Simulation summary

formula, space group, method, remark, alloy formation enthalpy from the Cm parent compounds Ge₂Si₇C₃ and Sn₂Si₇C₃ [meV/atom]
SnGeSi₇C₃, Cm, HSE06 hybrid DFT, doubtful: it includes the strain energy of another functional's geometry, 46.17